First-principles data

Compound & Symmetry & Theory & Modulus of rigidity (G) [GPa] & Young's modulus (Y) [GPa] & Lateral contraction ratio ν & ρ$_{calc}$ [g/cm³] & Bulk modulus (K) [GPa] & Universal anisotropy index A^U \\
\hline
Zr$_3$Mn & Cmcm & r2SCAN & 32.2 & 86.1 & 0.34 & 6.40 & 88.0 & 0.29 \\
Sr$_2$AgZn$_7$ & P$\bar{4}$m2 & r2SCAN & 16.0 & 43.7 & 0.37 & 6.02 & 55.5 & 3.2 \\
Sc5Bi3 & P63/mcm & r2SCAN & 37.0 & 94.5 & 0.28 & 7.27 & 70.6 & 0.22 \\
NbMoS$_4$ & P$\bar{6}$m2 & r2SCAN+rVV10 & 33.7 & 83.8 & 0.24 & 4.69 & 37.1 & 5.6 \\
Ni$_4$Au$_2$Sn$_7$ & C2/m & r2SCAN & 45.7 & 120 & 0.31 & 9.66 & 104 & 0.13 \\
V$_2$Pd$_8$Au & C2/m & r2SCAN & 63.4 & 170 & 0.34 & 11.6 & 176 & 0.89 \\
BiHfNbO6 & P42nm & r2SCAN & 77.0 & 203 & 0.32 & 7.89 & 184 & 2.0 \\
CrRh$_2$Se$_4$ & C2/m & r2SCAN & 40.0 & 102 & 0.28 & 7.06 & 73.9 & 0.49 \\
C14H12CdN4OS2 & C2/c & r2SCAN+rVV10 & 7.9 & 20.9 & 0.32 & 1.91 & 17.6 & 1.0 \\
HfTi$_2$NiPd$_3$As$_4$ & Pm & r2SCAN & 59.1 & 155 & 0.32 & 8.66 & 139 & 0.19 \\
EuRh3B2 & P6/mmm & r2SCAN & 108 & 275 & 0.28 & 10 & 207 & 0.03 \\
VW$_4$Mo & C2/m & r2SCAN & 137 & 355 & 0.30 & 15.9 & 292 & 0.13 \\